GGA-PBEsol run on CdHgO2 (space group R-3m) finished: mass per unit volume = 8.818 g/cm3, length of lattice vector a = 3.481 Å, unit-cell parameter c = 18.57 Å, Cd-site bond length averaged over the 6 nearest neighbours = 2.304 Å
HISS run on BaSrIn (space group F-43m) finished: calculated band-gap energy = 0.0 eV
GGA-PBEsol run on trigonal In5AlN3P3 (space group P3m1) finished: elastic tensor component C33 = 179.7 GPa, elastic tensor component C44 = 29.74 GPa, polycrystalline Poisson's ratio ν (Hill average) = 0.319, empirically estimated Vickers hardness = 5.701 GPa, polycrystalline longitudinal elastic wave velocity v_l = 5.179 km/s, transverse wave speed c_T in a polycrystalline solid = 2.669 km/s
HSE run on monoclinic Au2Ge2BiSb (space group Pm), -0.5% axial strain in the [001] direction (remark: doubtful: it relaxed to a cell whose proportions differ from the given one's by over 8%) finished: average DOS within approximately ±0.2 eV of the Fermi level = 0.397 states/eV per atom, elastic strain energy = 0.119 meV/atom, tension-positive uniaxial stress = -0.272 GPa
Stillinger-Weber (force field) run on monoclinic Cd2Hg2ZnSe5 (space group Cm) finished: V/N = 27 A^3/atom
HSEsol+SOC run on rhombohedral Hf2V3Pt (space group R-3m), +0.75% axial strain in the [0001] direction finished: average DOS within approximately ±0.2 eV of the Fermi level = 0.579 states/eV per atom, elastic strain energy = 0.660 meV/atom, tension-positive uniaxial stress = 1.961 GPa
GGA-PBEsol run on rhombohedral Cd4HgS5 (space group R3m) finished: formation energy per atom = -0.6 eV per atom
PET-MAD-S 1.6 (machine-learned potential) run on Zr2BiSb (space group R3m), -1.5% uniaxial strain along [0001] finished: V/N = 26 A^3/atom
HSE run on rhombohedral Mg2Ni3In (space group R-3m) (remark: doubtful: it includes the strain energy of another functional's geometry) finished: formation energy per atom = -0.1 eV per atom
GGA-PBEsol run on orthorhombic Cu2SiSe3 (space group Imm2) finished: θ_D from the mean sound velocity = 290.1 K
mBJ run on orthorhombic SrPtO3 (space group Cmcm) finished: reciprocal of the direction-averaged inverse hole effective mass = 2.235 m0
DFT-LDA run on orthorhombic TiAuZnGa (space group Pmmm) (remark: doubtful: it includes the strain energy of another functional's geometry) finished: formation energy per atom = -0.4 eV per atom
PET-MAD-S 1.6 (machine-learned potential) run on tetragonal NbTi2AlB (space group P4/mmm), fixed HfTi2AlB cell (remark: without LO-TO splitting) finished: highest optical phonon frequency at Γ = 690 cm-1
HSE run on tetragonal Fr2MoOCl5 (space group I4mm) finished: V/N = 33 A^3/atom
GGA-PBEsol run on orthorhombic PtSnS (space group Pca2_1) finished: calculated minimum direct band gap = 0.700 eV
DD-r2SCANH run on tetragonal B2PAs (space group P-4m2) finished: calculated minimum direct band gap = 2.078 eV
GGA-PBEsol run on cubic Nb3Au (space group Pm-3n) finished: polycrystalline Poisson's ratio ν (Hill average) = 0.346, polycrystalline longitudinal elastic wave velocity v_l = 5.077 km/s, transverse wave speed c_T in a polycrystalline solid = 2.466 km/s, θ_D from the mean sound velocity = 319.1 K; vs measured: Debye temperature = 280 K (A15, calorimetric)
GW (G0W0 from r2SCAN) run on monoclinic In5P4Sb (space group Cm) finished: calculated band-gap energy = 0.8 eV
HISS run on orthorhombic PdGe2 (space group Pnnm) finished: average DOS within approximately ±0.2 eV of the Fermi level = 0.267 states/eV per atom
HISS+SOC run on InAl4Sb5 (space group I-4) finished: calculated minimum direct band gap = 2.117 eV
HISS run on antiperovskite SnY3C finished: average DOS within approximately ±0.2 eV of the Fermi level = 0.417 states/eV per atom
GGA-PBEsol run on monoclinic Ge2BiSbSe5 (space group Cm), +1% axial strain in the [100] direction (remark: doubtful: the gap is so narrow that the bands may be crossed or inverted) finished: calculated minimum direct band gap = 0.216 eV
DFT-LDA run on Cd4SSe2Te (space group P-4m2) finished: elastic tensor component C13 = 50.31 GPa, elastic tensor component C33 = 66.18 GPa, elastic tensor component C44 = 22.54 GPa, polycrystalline Poisson's ratio ν (Hill average) = 0.370, polycrystalline longitudinal elastic wave velocity v_l = 3.698 km/s, transverse wave speed c_T in a polycrystalline solid = 1.679 km/s
optB88-vdW run on YRhAuAg (space group Pmmm) finished: V/N = 19 A^3/atom
PET-OMat-S+D3(BJ) (machine-learned potential) run on gamma-InSe (space group R3m), under 1.5 GPa finished: V/N = 28 A^3/atom
r2SCAN+SOC run on orthorhombic Zn2SeTe (space group Pmmn) finished: formation energy per atom = -0.4 eV per atom
r²SCAN run on orthorhombic TiAuB (space group Cmcm) finished: formation energy per atom = -0.7 eV per atom
sX-LDA run on orthorhombic Mo4Pt3Ag (space group Cmm2) finished: average DOS within approximately ±0.2 eV of the Fermi level = 0.562 states/eV per atom
DFT-LDA run on orthorhombic ZrCu2Ni2Ga (space group Imm2), (001)-plane biaxial strain: +1% finished: calculated band-gap energy = 0.0 eV
r2SCAN+rVV10 run on rhombohedral Ba3Bi2Se6 (space group R-3m) finished: reciprocal of the direction-averaged inverse hole effective mass = 0.617 m0
GGA-PBEsol run on monoclinic CsKLi2O2 (space group Cm) (remark: doubtful) finished: reciprocal of the direction-averaged inverse hole effective mass = 2.890 m0
HSE run on BiIn2SbTe6 (space group Pm) finished: calculated band-gap energy = 0.4 eV